We ran HSE06 on r2SCAN geometries on an O atom (bonded to 1 In and 2 Ga; 2.93 Å from the defect) at an O vacancy holding two H (charge +2; as one H on metal and a hydroxyl; the missing O was bonded to 3 In; nearest metals In at 2.0 Å, In at 2.1 Å, In at 2.3 Å, Zn at 3.1 Å and In at 3.2 Å) in InGaZnO4 in the amorphous phase (remark: such values missed their lab check; a learned potential made the glass) and found that its oxygen-17 quadrupolar coupling C_Q is 5.98 MHz.